Within DFT-r2SCAN, HfZr3O (Pm-3m) is found to have an elastic shear modulus of 72.8 GPa, a Young's modulus of 185 GPa, a ν of 0.27, a crystal density of 8.34 g/cm3, a K of 135 GPa and a universal elastic anisotropy (A_U) of 0.30.